According to PBE+D4, In3P2As (I-4m2) has an electron effective mass of 0.03 m_0.

According to r2SCAN+rVV10, AlInS3 (R3c) has an electron effective mass of 0.17 m_0.

According to DFT (PBE), ordered CsCl0.2Br0.8 (I4/m) has an electron effective mass of 0.36 m_0.

At the rVV10 level, ordered W0.5Mo0.5O3 (Pm) (remark: doubtful) shows an electron effective mass of 0.85 m_0.

At the rev-vdW-DF2 level, Hf2PS2Cl (Pm) (remark: doubtful: the gap is so narrow that the bands may be inverted) shows an electron effective mass of 0.50 m_0.

At the DFT (PBE) level, Cu3NbSe2S2 (Cmm2) (remark: doubtful) shows an electron effective mass of 1.16 m_0.

At the DFT-LDA level, a sheet of Sb4S3Te3 (Cm) (2 layers) (remark: doubtful: the gap is so narrow that the bands may be inverted) shows an electron effective mass of 0.13 m_0.

At the PBE+D3(BJ) level, an isolated sheet of BiSbTe3 (R3m) (2L) shows an electron effective mass of 0.09 m_0.

According to DFT-LDA, ordered Ga0.2Al0.8Sb (R3m) has an electron effective mass of 0.06 m_0.

According to r2SCAN+rVV10, Zr2Rh2BiSb (R3m) has an electron effective mass of 1.58 m_0.

According to DFT (PBEsol), Hf2SnGeSi2N8 (Pm) has an electron effective mass of 0.36 m_0.

According to DFT (PBE), KLaC2O6 (Pmn2_1) has an electron effective mass of 1.91 m_0.